DFT results

- ZrNbC2 (P63/mmc), anion: C: r2SCAN meta-GGA hydrolysis energy (forming CH4) -2.41 eV per H₂O